PBEsol gives grain boundary diffusion of C along the Σ7 (321)[-111] symmetric tilt boundary in fcc Ir (remark: the same calculation in r2SCAN missed its lab check) an interstitial C migration energy along [-111] of 0.67 eV and an interstitial C migration energy along [1-45] of 1.05 eV.
LAK on r2SCAN geometries gives an O atom (bonded to 1 In, 1 Ga and 1 Zn; 3.00 Å from the defect) at an O vacancy holding one H (charge +1; as H on metal; the missing O was bonded to 1 Ga and 3 Zn; nearest metals Zn at 1.8 Å, Zn at 1.8 Å, Zn at 2.7 Å, Zn at 2.9 Å and Ga at 2.9 Å) in amorphous In-Ga-Zn-O (In:Ga:Zn = 1:3:6) (remark: such values missed their lab check; a learned potential made the glass; includes a lasting rearrangement of the glass) a C_Q(¹⁷O) of 4.14 MHz.
r²SCAN gives an O atom (bonded to 3 In; 3.09 Å from the defect) at interstitial H (charge +1; as a hydroxyl; nearest metals Ga at 2.4 Å, In at 2.6 Å, Ga at 2.7 Å, Ga at 2.7 Å and In at 3.2 Å) in amorphous In-Ga-Zn oxide (In:Ga:Zn = 3:2:1) (remark: not checked against measurements; a learned potential made the glass; without the cell's charged background, about 0.2 eV higher per unit of positive charge; with the core hole its sign may differ) an O 1s binding energy shift in the initial-state approximation, relative to the O mean in the pristine film of -0.13 eV and an initial-state ΔBE(O 1s) vs. the same atom without the defect of 0.08 eV.
LDA gives tetragonal (P42/nmc) HfO2 with Gd on 6.25% of the cation sites and compensating vacancies on 1.56% of the O sites (clamped to the polar phase's (001) plane at 0% biaxial strain, in its own lowest orientation, one quasi-random Hf30Gd2O63 cell) (remark: not checked against measurements; the tetragonal cell is distorted, and is tetragonal only on average) a middle pseudocubic lattice parameter of 5.053 Å.